Within r²SCAN, the (110) Au₁₃Cu₂ surface (P1̄) (7.9 Å thick) is found to have an electron work function of 4.97 eV.

A (110)-oriented film of Ta₅W₄Ru (~9 Å thick, outermost Ru replaced by Cu) was studied in HSEsol, where its electron work function equals 4.93 eV.

Within r²SCAN, the point defect Bi_Sn in a sheet of Sn₂GeS₂Se₄ (16.7% Bi-doped) is found to have an electron work function of 6.22 eV.

Within r²SCAN, the (110) ScZrRh₂ surface (Fm3̄m) (4.6 Å thick) (remark: doubtful) is found to have an electron work function of 3.78 eV.

the (010) VCr surface (Cmmm) (6.2 Å thick) was studied in r²SCAN, where its electron work function equals 4.97 eV.

A (001)-oriented film of CaIn₂Ir₄Sn₄ (~14 Å thick, indexed on the ordered crystal's axes, outermost Sn replaced by Ga) was studied in r²SCAN, where its electron work function equals 4.49 eV.

Within optB88-vdW, the (001) SrZn surface (Pnma) (15.5 Å thick) is found to have an electron work function of 2.82 eV.

the (101̄0) HfNiAl surface (P6̄2m) (17.7 Å thick) was studied in PBEsol, where its electron work function equals 3.97 eV.

Within optB88-vdW, the (100) NbRh₂Zn surface (I4/mmm) (6.1 Å thick) is found to have an electron work function of 4.78 eV.

Within r²SCAN, a (11-20) film of YHf2N3 (about 10 Å thick (on the ordered crystal's own axes), with Sc for the outermost Y) is found to have an electron work function of 2.99 eV.

The (11-20) surface of Cr2MoVN4 (P-6m2) (6.9 Å film) was studied in r²SCAN (remark: doubtful), where its electron work function equals 4.30 eV.

Within PBEsol+SOC, the (100) Pu₂Pd₂In surface (P4/mbm) (7.4 Å thick) (remark: not the ground state) is found to have an electron work function of 3.16 eV.

Within HSE06, the (101̄1) RhPd surface (P3̄m1) (9.1 Å thick) is found to have an electron work function of 4.82 eV.

Within PBEsol, the (101̄0) UCoAl surface (P6̄2m) (16.7 Å thick) is found to have an electron work function of 3.21 eV.

the (101̄0) Hf₃C₂N surface (P3̄m1) (11.2 Å thick) was studied in vdW-DF3-opt2, where its electron work function equals 4.59 eV.

the (100) YCo₂Si₂ surface (I4/mmm) (5.7 Å thick) was studied in SCAN+rVV10, where its electron work function equals 4.24 eV.

A (10-11) film of MgPd6Ga8 (about 12 Å thick (on the ordered crystal's own axes)) was studied in mBEEF, where its electron work function equals 4.59 eV.

The (10-10) surface of Sc4RuZnGa2 (R-3m) (4.0 Å film) was studied in r2SCAN+SOC, where its electron work function equals 3.42 eV.

Within LDA, the (111) NbRh₃ surface (Pm3̄m) (11.1 Å thick) is found to have an electron work function of 5.29 eV.

the (101̄0) NbCrP surface (P6̄2m) (22.1 Å thick) was studied in PBEsol, where its electron work function equals 4.09 eV.

Within PBEsol, the (100) Au₂Cu₂SnBi surface (I4mm) (4.2 Å thick) is found to have an electron work function of 4.04 eV.

Within rev-vdW-DF2, the (100) Ba₂Ag₃Se₂S₂ surface (I4/mmm) (9.5 Å thick) is found to have an electron work function of 5.07 eV.

Within HSE06, the (101) Hf₂Ge surface (I4/mcm) (4.1 Å thick) is found to have an electron work function of 3.71 eV.

the (110) HfTiAg₂ surface (P4mm) (9.4 Å thick) was studied in optB86b-vdW, where its electron work function equals 4.43 eV.